B3LYP-D4/C-PCM predicts that the first transition state in the aqueous cleavage of the Si-O bond of Si(OH)2-O in the ring Si(OH)2O(SiH2O)3 (a cluster model of SiO2) by H2F3⁻ (3 further explicit waters, etchant at 1 mol/L, associative path; at this point: Si-F forms and H transfer) has a Si–O distance to the leaving group of 1.647 Å, an imag. freq. (abs. value) of 147 cm-1, an incipient Si–F bond length of 2.146 Å and an entering group–reaction centre–leaving group angle of 82 degrees.

LAK on r2SCAN geometries gives a Zn atom (bonded to 4 O; 2.48 Å from the defect) at interstitial H (charge +1; as a hydroxyl; nearest metals Zn at 2.3 Å, Zn at 2.5 Å, In at 2.8 Å, In at 2.8 Å and In at 3.0 Å) in amorphous ternary oxide containing indium and zinc in a mole ratio of 1 to 3 (remark: such values missed their lab check; a learned potential made the glass; includes a lasting rearrangement of the glass) a ⁶⁷Zn C_Q of -20.4 MHz.

r2SCAN on r2SCAN+rVV10 geometries predicts that the reaction Ge-O + HBr → Ge-Br + H-O of one molecule with one Ge-O bond in amorphous phase of GeO2 (at one 1.74 Å bond picked for a low product, with the attacked Ge bonded to 4 O, and the leaving O to 2 Ge at an angle of 136° to the bond) (remark: not checked against measurements; a learned potential made the glass) has an E(pre-reaction complex) − E(empty glass) − E(free molecule) of -0.17 eV.

HSE06 on r2SCAN geometries gives Cd-site Na at the 30° Te-core Shockley partial in cadmium(II) telluride (F-43m) (Burgers vector 1/6⟨112⟩, line along ⟨110⟩, glide plane (111), lowest core structure found, one defect per 18.5 Å of line) (remark: the same calculation in r2SCAN missed its lab check in Si; the core shifts or is rebuilt, so it depends on the defects' spacing; includes the potential of a charged line, which depends on the cell) a binding energy of the defect to the dislocation, positive for attraction, Fermi level 57% of the way from VBM to CBM, charge state +1 at the core vs -1 in the bulk of 0.59 eV and a defect–dislocation interaction energy at defect charge q = -1, with attraction counted as positive of 0.03 eV.